Simulation summary

crystal	case	functional	remark	core-level C 1s binding energy (from the vacuum level of the adsorbate-free surface, calibrated to one measured line) [eV]
hydroxylated α-Al2O3(0001), with 15.3 bridging OH per nm²	C atom (bonded to H and 3 C; one of 3 alike) of intact adsorbed Al(iBu)3, coverage 0.73 per nm²	PBEsol ΔSCF on r²SCAN+rVV10 geometries	its lab check passed, but had no case like this	288.78
α-cristobalite SiO2(101) with 4.9 single silanols per nm²	C atom (in a molecule with no bond to the surface; bonded to 3 H and O; one of 3 alike) of intact adsorbed B(OMe)3, coverage 0.61 per nm²	PBEsol ΔSCF on r²SCAN+rVV10 geometries	its lab check passed, but had no case like this	292.31